First-principles data

At the MS-PBEl level, tetragonal Cr5Ir (P4/mmm) (remark: doubtful) shows an electronic density of states near the Fermi level (within about 0.4 eV) of 0.654 states/eV per atom, a spin polarization near the Fermi level of 67.24 % and a highest spin moment of any atom of 2.418 Bohr magnetons.
At the HSE12s level, Au substituting for Pd in PdAg5 (Cmmm) (1 in 6) (remark: doubtful) shows an electronic density of states near the Fermi level (within about 0.4 eV) of 0.234 states/eV per atom.
According to PBEsol, a neutral vacant indium site (next to 9 Ag and 3 In) in triclinic Ag5In4 (P-1) (36-atom cell) has an electronic density of states near the Fermi level (within about 0.4 eV) of 0.330 states/eV per atom.
At the r²SCAN+rVV10 level, tetragonal MnCo3Ga4 (P4/mmm) (remark: doubtful: the cells may be in different spin or electronic states, so their differences needn't come from the stated change) shows an electronic density of states near the Fermi level (within about 0.4 eV) of 0.524 states/eV per atom and a spin polarization near the Fermi level of 0.22 %.
According to r2SCAN, a neutral vacant nickel site (site 1 of 4) in tetragonal PtNi4CuAl6 (P4mm) (24-atom cell) has an electronic density of states near the Fermi level (within about 0.4 eV) of 0.344 states/eV per atom.
At the r²SCAN-L level, a neutral vacant platinum site (next to 4 S and 2 Se) in monoclinic Pt2S2SeTe (P2/m) (24-atom cell) shows an electronic density of states near the Fermi level (within about 0.4 eV) of 0.415 states/eV per atom.
At the revTPSS level, cubic HfTaIr6 (Fm-3m) shows an electronic density of states near the Fermi level (within about 0.4 eV) of 0.530 states/eV per atom.
According to HSE12, CaNi2Ga2 (Fmmm) has an electronic density of states near the Fermi level (within about 0.4 eV) of 0.349 states/eV per atom.
At the HSE12s level, a neutral vacant rhodium site in tetragonal ScRhCu2 (P4/mmm) (32-atom cell) shows an electronic density of states near the Fermi level (within about 0.4 eV) of 0.270 states/eV per atom.
According to PBEsol, a substitutional tin impurity at the aluminum site (site 1 of 3) in tetragonal Y2IrPt3Al4 (P-4m2) (1 in 16) has an electronic density of states near the Fermi level (within about 0.4 eV) of 0.529 states/eV per atom.
At the HSE06 level, a neutral platinum-on-zinc antisite (site 1 of 5) in tetragonal Sr2PtZn7 (P-4m2) (30-atom cell) shows an electronic density of states near the Fermi level (within about 0.4 eV) of 0.376 states/eV per atom.
At the optB88-vdW level, a neutral vacant strontium site (site 1 of 4) in orthorhombic Sr4Ti4O11 (Pmm2) (38-atom cell) shows an electronic density of states near the Fermi level (within about 0.4 eV) of 0.223 states/eV per atom, a spin polarization near the Fermi level of 22.83 %, a cell spin magnetic moment of 1.828 Bohr magnetons and a highest spin moment of any atom of 0.238 Bohr magnetons.
At the r2SCAN level, orthorhombic TaVPt6 (Pmm2) shows an electronic density of states near the Fermi level (within about 0.4 eV) of 0.678 states/eV per atom and an energy of mixing ΔE_mix (reference states: VPt3 and TaPt3, both in space group Pmmn) of 4.755 meV/atom.
At the PBEsol level, Ag2CdSiSe2Te2 (Fmm2) shows an electronic density of states near the Fermi level (within about 0.4 eV) of 0.088 states/eV per atom.
According to r2SCAN, a neutral Pd-on-Pt antisite (site 2 of 5) in MnPt14Pd (P4/mmm) (32-atom cell) has an electronic density of states near the Fermi level (within about 0.4 eV) of 1.234 states/eV per atom, a spin polarization near the Fermi level of 1.70 %, a cell spin magnetic moment of 13.36 Bohr magnetons and a highest spin moment of any atom of 4.190 Bohr magnetons.
At the SCAN+rVV10 level, monoclinic PtNiCu2Al6 (Cm) shows an electronic density of states near the Fermi level (within about 0.4 eV) of 0.215 states/eV per atom.